DFT results

formula; symmetry; system; functional; remark; result
Cu4In3Sn2Sb (copper indium tin antimonide); P3m1, No. 156; -; MS0; -; density of states within about 0.2 eV of the Fermi level 0.341 states/eV per atom
C6H3F3; C2/c; at 1 GPa; HSE06+BSE; -; "binding energy of the lowest direct exciton 2.539 eV; energy of the lowest bright exciton 3.847 eV; refractive index at 589 nm with excitons 1.761"
Ir2CuAl intermetallic; P4/mmm, No. 123; -; DFT-PBEsol; -; calculated band gap 0.00 eV
Cr8Co intermetallic; I4/mmm, No. 139; +1.5% biaxial strain parallel to (001); MEAM (force field); -; volume 12.0 Å³/atom
NaLaTi2O6 (sodium lanthanum titanium oxide); P4/mmm, No. 123; -1% biaxial strain parallel to (100); DFT-r2SCAN; -; "energy relative to the unstrained cell 3.224 meV/atom; mean in-plane stress, positive in tension -4.264 GPa"
Ba3CaGe2O8; P-3m1, No. 164; -; rigid-ion Morse (force field); -; lowest optical phonon at the zone centre (negative if imaginary) 26.38 cm⁻¹
LuLa3O (lutetium lanthanum oxide); Pm-3m, No. 221; -; DFT-r2SCAN; -; volume 27.5 Å³/atom
BiSe2 (bismuth selenide); C2/m, No. 12; uniaxial strain ∥ [010]: -1.2%; HSE06+D3; -; volume 27.7 Å³/atom
V2Pt3; Immm; -1.5% biaxial strain in the (100) plane; DFT-PBEsol; -; volume 13.8 Å³/atom
Pt2CoRu5Al8 intermetallic; I4/mmm, No. 139; +2% biaxial strain parallel to (100); CHGNet 0.3.0 (machine-learned potential); -; "energy relative to the unstrained cell 6.754 meV/atom; mean in-plane stress, positive in tension 3.838 GPa"
In4Ga2Te3Se3; P3m1; -2.4% biaxial strain in the (0001) plane; PET-MAD-S 1.6+D3(BJ) (machine-learned potential); -; volume 29.6 Å³/atom
Mn4PdPt intermetallic; Amm2, No. 38; fixed Mn4PdNi cell; DFT-PBEsol; -; magnetic moment 0.00 μB/atom
C9H10P2; P21; -; r2SCAN+D3(BJ); doubtful; electron effective mass 3.05 m_e
MgIr2O6 (magnesium iridium oxide); P-421m, No. 113; -; MACE-MPA-0 (machine-learned potential); -; bulk modulus 179 GPa
LaSn2TaO6 (lanthanum tin tantalum oxide); Fm-3m, No. 225; -; SCAN; -; electron effective mass 0.28 m_e
La2BiAs (lanthanum bismuth arsenide); P4/mmm, No. 123; -; PBEsol+D3; -; formation energy -1.23 eV/atom